formula & space group & functional & K_R (300 K, r2SCAN+U) [GPa] \\
\hline
O5Ti2V & C2/c & r2SCAN+U, Reuss's bound at 300 K & 181.0 \\